Computed values

When a F dopant on a Se site (FSe) in As₂Se₃ (space group C2/m) (4i site at (0.27, 0, 0.33)) is calculated with DD-RSH-CAM, the transition level above valence band (+1/-1) is 0.66 eV and the transition level below conduction band (+1/-1) is 0.22 eV.
When the vacancy-Lu pair (VO–LuHf) in monoclinic HfO₂ (space group P2₁/c) is calculated with DFT-r2SCAN (remark: at or just beyond a band edge in HSE06), the transition level above valence band (-2/-3) is 4.95 eV.
When a N dopant on a Se site (NSe) in SiSe₂ (space group P2₁/c) (crystallographic site 4e, x/a = 0.49, y/b = 0.19, z/c = 0.73) is calculated with DFT-HSE06 (remark: further charges may be stable), the transition level above valence band (0/-1) is 0.67 eV and the transition level below conduction band (0/-1) is 2.58 eV.
We ran DFT-HSE06 on the Cr-Au pair (Crᵢ–Au_Si) in diamond cubic Si and found that its transition level above valence band (+1/0) is 0.24 eV, its transition level below conduction band (+1/0) is 0.90 eV, its transition level above valence band (0/-1) is 1.02 eV and its transition level below conduction band (0/-1) is 0.12 eV.
When the Zn vacancy (VZn) in Zn₂As₂O₇ (space group C2/c) (crystallographic site 8f, atomic coordinates (0.18, 0.31, 0.71)) is calculated with r²SCAN with HSE06 band edges, the transition level above valence band (-1/-2) is 2.02 eV and the transition level below conduction band (-1/-2) is 2.18 eV.
When the O self-interstitial (Oᵢ) in orthorhombic InLaO₃ (space group Pnma) is calculated with DFT-HSE06, the transition level above valence band (+2/+1) is 0.18 eV, the transition level below conduction band (+2/+1) is 4.12 eV, the transition level above valence band (+1/0) is 0.63 eV, the transition level below conduction band (+1/0) is 3.67 eV, the transition level above valence band (0/-2) is 2.34 eV and the transition level below conduction band (0/-2) is 1.97 eV.
When La on Zr's site next to Ta on Zr's site in monoclinic ZrO2 (space group P21/c) is calculated with DFT-r2SCAN (remark: the host may rearrange around La_Zr–Ta_Zr(+2)), the transition level above valence band (+2/+1) is -0.22 eV.
When interstitial O in Ca5Ge3O11 (space group P-1) is calculated with r²SCAN with HSE06 band edges, the transition level above valence band (+1/0) is 0.70 eV, the transition level below conduction band (+1/0) is 4.49 eV, the transition level above valence band (0/-1) is 2.45 eV, the transition level below conduction band (0/-1) is 2.74 eV, the transition level above valence band (-1/-2) is 2.73 eV and the transition level below conduction band (-1/-2) is 2.47 eV.